Computed values

Crystal & Case & Functional & Remark & Shortest Ir–Si bond length between adsorbate and surface [angstrom] & Shortest Ir(adsorbate)–Ir(surface) bond length [angstrom] & Shortest C–Ir bond length between adsorbate and surface [angstrom] & Shortest Cl–Si bond length between adsorbate and surface [angstrom] & Longest Ir-C bond length in the adsorbate [angstrom] & Longest C-O bond length in the adsorbate [angstrom] \\
\hline
IrCl(CO)$_3$ adsorbed on an IrSi(011) slab (axes b < a < c), Si-terminated and precovered with 10.2 H per nm² & 1.57 nm² cell & rev-vdW-DF2 & the layer rearranges into a higher form than its reference, and a lower one may exist & 2.31 & 2.86 & 1.96 & 2.19 & 2.22 & 1.18 \\